crystal	system	theory	remark	initial-state In 1s binding-energy shift (relative to its element's mean in the defect-free film) [eV]	initial-state In 1s binding-energy shift (relative to the same atom without the defect) [eV]
amorphous InGaZnO_x (In/Ga/Zn molar ratio 3/2/1)	In atom (bonded to 6 O; 3.66 Å from the defect) at an O vacancy (charge 0; the missing O was bonded to 1 In, 2 Ga and 1 Zn; nearest metals Ga at 1.8 Å, In at 1.8 Å, Zn at 2.5 Å, Ga at 2.5 Å and Ga at 3.5 Å)	DFT (r2SCAN)	not checked against measurements; a learned potential made the glass; with the core hole its sign may differ	0.64	0.13
amorphous In2O3	In atom (neighbours O at 2.11, 2.13, 2.15, 2.19, 2.20 and 2.20 Å; nearest metal In at 3.18 Å; 2.55 Å from the defect) at interstitial H (charge +1; as a hydroxyl; nearest metals In at 2.5 Å, In at 2.6 Å, In at 2.6 Å, In at 3.0 Å and In at 3.4 Å)	DFT (r2SCAN)	not checked against measurements; a learned potential made the glass; without the cell's charged background, about 0.2 eV higher per unit of positive charge; with the core hole its sign may differ	0.14	0.45
amorphous InGaO_x (In/Ga = 2/1)	In atom (with a share of the trapped electrons; neighbours O at 2.08, 2.15, 2.27 and 2.33 Å; nearest metal In at 2.83 Å; 1.94 Å from the defect) at an O vacancy (charge 0; the missing O was bonded to 2 In and 1 Ga; nearest metals In at 1.7 Å, In at 1.9 Å, Ga at 2.0 Å, In at 3.6 Å and In at 3.8 Å)	DFT (r2SCAN)	not checked against measurements; a learned potential made the glass; with the core hole its sign may differ	0.10	-0.03
amorphous InZnO_x (In/Zn = 2/1)	In atom (bonded to 5 O; 2.88 Å from the defect) at an O vacancy holding two H (charge +2; as one H on metal and a hydroxyl; the missing O was bonded to 4 In; nearest metals In at 1.9 Å, In at 2.0 Å, In at 2.4 Å, In at 2.6 Å and In at 3.3 Å)	DFT (r2SCAN)	not checked against measurements; a learned potential made the glass; includes a lasting rearrangement of the glass; without the cell's charged background, about 0.2 eV higher per unit of positive charge; with the core hole its sign may differ	0.47	0.12
amorphous InGaZnO_x (In/Ga/Zn molar ratio 10/1/1)	In atom (bonded to 5 O and 1 H; to 5 O without the defect; 2.07 Å from the defect) at an O vacancy with one H 2.5 Å away (charge -1; as H on metal; the missing O was bonded to 2 In and 1 Ga; the metals nearest to the vacant site are In at 1.4 Å, Ga at 1.6 Å, In at 2.2 Å, In at 3.2 Å and In at 3.5 Å)	DFT (r2SCAN)	not checked against measurements; a learned potential made the glass; metals trap two of the electrons, and in HSE06 such forms are almost never as stable as charge +1; without the cell's charged background, about 0.2 eV higher per unit of positive charge; with the core hole its sign may differ	-0.07	0.01
amorphous InZnO_x (In/Zn = 5/1)	In atom (bonded to 6 O; 3.83 Å from the defect) at interstitial H (charge -1; as H on metal; nearest metals In at 1.9 Å, In at 2.0 Å, Zn at 2.7 Å, In at 3.2 Å and In at 3.4 Å)	DFT (r2SCAN)	not checked against measurements; a learned potential made the glass; usually not the lowest form at this charge; without the cell's charged background, about 0.2 eV higher per unit of positive charge; with the core hole its sign may differ	-0.42	-0.15